First-principles data

We ran HSE06 on r2SCAN geometries on a Ga atom (neighbours O at 1.84, 1.90, 1.99, 2.05 and 2.32 Å; H at 1.95 Å; nearest metal Zn at 2.74 Å; 1.95 Å from the defect) at interstitial H (charge 0; as H on metal; nearest metals Zn at 1.8 Å, Ga at 1.9 Å, Ga at 2.8 Å, Ga at 2.8 Å and Zn at 3.1 Å) in amorphous In-Ga-Zn oxide (In:Ga:Zn = 1:3:2) (remark: a learned potential made the glass; this form is never the stable one in HSE06) and found that its local s spin magnetization inside the PAW sphere is -0.012 electrons, its atomic p spin population (PAW sphere) is 0.002 electrons and its d-projected spin population within the atomic PAW sphere is 0.020 electrons.
We ran GGA-PBEsol on zinc blende ZnO with Cd on 25% of the cation sites (stress-free, one quasi-random Zn36Cd12O48 cell) (remark: not checked against measurements) and found that its a-axis lattice constant is 4.667 Å.
We ran r²SCAN on wurtzite-structure AlN containing 4.17 at.% beryllium and 4.17 at.% zirconium relative to total cations (stress-free, one quasi-random Al44Be2Zr2N48 cell, single domain) (remark: not checked against measurements) and found that its e33 is 1.61 C/m², its e31 is -0.57 C/m², its e15 is -0.28 C/m² and its thin-film piezoelectric stress constant e31,f (clamped) is -1.08 C/m².
When As on Ga's site in zinc-blende GaAs [F-43m] (charge +1, spin 1/2, about Td symmetry, nucleus: Ga with 4 As at 2.45 to 2.46 Å, 6.18 Å from the atom with the most spin, mean of 12 alike) is calculated with r2SCAN on HSE06 geometries, the atomic spin population (Voronoi partitioning) is 0.000 electrons.
When Pd_5 cluster on the bare TiN(111) surface with Ti as the outermost layer (lowest heaped or upright form) is calculated with GGA-PBEsol (remark: includes a change of the slab's own moment; the slab's magnetism may be an artefact), the closest Pd···Pd contact within the cluster is 2.62 Å, the shortest adsorbate–Ti(surface) distance is 2.48 Å, the Σq_Bader over the cluster atoms is -3.29 e, the cluster net spin magnetic moment from Hirshfeld analysis is 0.0 μB and the E_adh (vs. isolated cluster at its as-adsorbed geometry, positive if bound) is 15.33 eV.
We ran HSE on a complex of zinc-site aluminum and a vacancy on the zinc sublattice in zinc monoxide (charge 0, spin 1/2, about C1 symmetry, nucleus: O with 4 Zn at 1.97 to 1.99 Å, 3.0 Å from the atom with the most spin) and found that its ¹⁷O A_iso is -3.94 MHz, its A_dip(¹⁷O) (A∥ = A_iso + 2A_dip) is -5.39 MHz, its ¹⁷O quadrupolar coupling constant CQ is -0.47 MHz, its electric field gradient asymmetry parameter is 0.58, its atomic spin population (Voronoi partitioning) is 0.029 electrons and its integrated s spin density inside the atomic PAW sphere is 0.001 electrons.
We ran HSE06 on r2SCAN geometries on an O atom (neighbours Ga at 1.89 Å (which has 5 O), Ga at 1.96 Å (4 O), Ga at 2.02 Å (4 O), In at 2.58 Å (5 O); H at 2.29 Å; 1.7 Å from the defect) at an O vacancy holding one H (charge 0; as H on metal; the missing O was bonded to 3 Ga; nearest metals Ga at 1.7 Å, Ga at 1.8 Å, Ga at 2.2 Å, Ga at 3.4 Å and Ga at 3.5 Å) in amorphous indium gallium oxide with an atomic In:Ga ratio of 1:5 (remark: a learned potential made the glass; it may ionize in a larger cell; this form is never the stable one in HSE06) and found that its local s spin magnetization inside the PAW sphere is 0.015 electrons and its atomic p spin population (PAW sphere) is 0.080 electrons.
When Si on N's site next to interstitial H in beta-Si3N4 [P63/m] (charge -1, spin 1/2, on the N site with 3 Si at a mean 1.74 Å, about C1 symmetry, nucleus: Si with 1 H at 1.57 Å and 3 Si at 2.14 to 2.22 Å, part of the defect and with the most spin) is calculated with HSE (remark: this charge is never the stable one; the isotropic part lacks core polarization), the ²⁹Si principal hyperfine coupling constant (smallest in magnitude) is -460 MHz, the ²⁹Si principal hyperfine coupling constant (intermediate in magnitude) is -488 MHz and the largest-magnitude principal component of A(²⁹Si) is -512 MHz.